Calculated properties

## HfZrTi2O8 [P1]
PBE results
mean distance from Hf to its 7 nearest neighbours: 2.156 Å

## HfSi₈TaZr₆ [No. 6]
LDA results
mean distance from Hf to its 7 nearest neighbours: 2.714 Å
mean distance from Ta to its 7 nearest neighbours: 2.690 Å

## HfVS4 [Pc]
PBEsol results
mean distance from Hf to its 7 nearest neighbours: 2.567 Å